r²SCAN run on tetragonal Hf0.5Zr0.5O2:Ga,V (P42/nmc, 9.38% Ga and 9.38% V relative to all cations), cell and ions relaxed to zero stress, single Hf13Zr13Ga3V3O64 SQS cell (remark: the same calculation in r2SCAN+rVV10 missed its lab check; the tetragonal cell is distorted, and is tetragonal only on average) finished: mean static permittivity (at fixed strain) = 29.3, lowest principal static permittivity (at fixed strain) = 18.3, middle principal static permittivity (at fixed strain) = 29.9, highest principal static permittivity (at fixed strain) = 39.7
PBEsol run on polar orthorhombic (Pca21) ZrO2 with Al on 3.12% of the cation sites and F on 1.56% of the anion sites, stress-free, one quasi-random Zr31AlO63F cell finished: mean static permittivity (at fixed strain) = 26.1, static permittivity along the long axis a (at fixed strain) = 21.9, static permittivity along b (at fixed strain) = 28.4, static permittivity along the polar axis c (at fixed strain) = 27.9
LDA run on anatase TiO2 co-doped with 2 Ta on Ti and 2 N on O sites per 8 formula units, most stable of the configurations tested, unstressed P2221 structure, axes as in ideal anatase with a ≤ b, single-domain constant-strain values at 0 K (remark: the same calculation in r2SCAN+rVV10 missed its lab check) finished: mean static permittivity = 46.5, static permittivity along a = 56.5, static permittivity along b = 56.5, static permittivity along c = 26.6
r²SCAN run on polar orthorhombic (Pca21) ZrO2 with Ca on 3.12% of the cation sites and compensating vacancies on 1.56% of the O sites, (001) film at -2% biaxial strain, one quasi-random Zr31CaO63 cell (remark: not checked against measurements) finished: mean static permittivity (at fixed strain) = 24.1, static permittivity normal to the film (at fixed strain) = 27.5, mean optical permittivity = 4.97, static permittivity along the long axis a (at fixed strain) = 20.4, static permittivity along b (at fixed strain) = 24.4, static permittivity along the polar axis c (at fixed strain) = 27.5